Computed values

compound & symmetry & functional & volume per atom [A^3/atom] \\
\hline
Cr$_7$V & #139 & r2SCAN+rVV10 & 11.4 \\
Sn$_3$Zr$_2$S$_4$Se$_6$ & #156 & rev-vdW-DF2 & 24.7 \\
NbHfSrNaO$_6$ & #129 & MACE-MPA-0 (machine-learned potential) & 13.6 \\
NbCo3NiAg & R3m & MACE-MPA-0 (machine-learned potential) & 12.8 \\